formula	system	functional	remark	NQCC C_Q for ¹⁷O [MHz]
am-In₂O₃	O atom (bonded to 4 In at 2.13 to 2.31 Å), pristine, quenched model 4	LAK on r2SCAN geometries	such values missed their lab check; a learned potential made the glass	1.89
amorphous indium gallium oxide with an atomic In:Ga ratio of 1:5	O atom (bonded to 3 Ga; 2.87 Å from the defect) at an O vacancy (charge 0; the missing O was bonded to 4 Ga; nearest metals Ga at 1.3 Å, Ga at 1.6 Å, Ga at 2.3 Å, Ga at 2.3 Å and Ga at 3.4 Å)	LAK on r2SCAN geometries	such values missed their lab check; a learned potential made the glass	4.55